DFT results

r2SCAN meta-GGA predicts that amorphous Ti60Ni40 (without spin, neighbours within 0.45 Å of the summed covalent radii) (remark: a learned potential made the glass) has a mean number of Ni neighbours of Ni of 2.85, a mean number of Ti neighbours of Ni of 8.04, a mean number of Ni neighbours of Ti of 5.36 and a mean number of Ti neighbours of Ti of 8.82.